Calculated properties

We ran r2SCAN+rVV10 on Tb32GaPo31 (Pm-3m) and found that its density ρ is 9.65 g/cc, its energy relative to competing phases is 56 meV/atom and its density of states at the Fermi energy is 0.57 per eV per atom. We ran an optimally tuned hybrid (PBE-based) on orthorhombic Na$_{2}$PdSe$_{2}$ (Cmc2$_{1}$) and found that its tuned short-range exact-exchange admixture is 30.6 % and its quadratic spread of the Wannier function used to tune the functional is 2.38 Å².